Computed values

[r2SCAN] NbRhAl2, (110) film, about 8 Å thick (on the ordered crystal's own axes), with Ru for the outermost Al: E_vac − EF = 4.75 eV